{"compound": "Li+V co-substituted AlN in the zinc blende structure (cation site fractions: Li 8.33%, V 8.33%)", "system": "stress-free, Al40Li4V4N48 SQS supercell, one configuration", "method": "PBEsol", "remark": "not checked against measurements; an electronic state is unsure", "lattice constant a [angstrom]": 4.393}
{"compound": "Zn-Ti co-doped h-BN-like Al0.75Sc0.25N (8.33% Zn, 8.33% Ti of cation sites), constrained to be planar", "system": "stress-free, Al28Sc12Ti4Zn4N48 SQS supercell, one configuration", "method": "PBEsol", "remark": "not checked against measurements", "lattice constant a [angstrom]": 3.421, "c [angstrom]": 4.292}
{"compound": "rock salt GaN with Be on 4.17% of the cation sites and Ti on 4.17% of the cation sites", "system": "stress-free, one quasi-random Ga44Be2Ti2N48 cell", "method": "r2SCAN", "remark": "not checked against measurements", "lattice constant a [angstrom]": 4.219}
{"compound": "ZB Al0.67Sc0.33N:Hf,C (2.08% of cations replaced by Hf, 2.08% of anions by C)", "system": "stress-free, Al31Sc16HfCN47 SQS supercell, one configuration", "method": "r²SCAN+rVV10", "remark": "not checked against measurements", "lattice constant a [angstrom]": 4.547}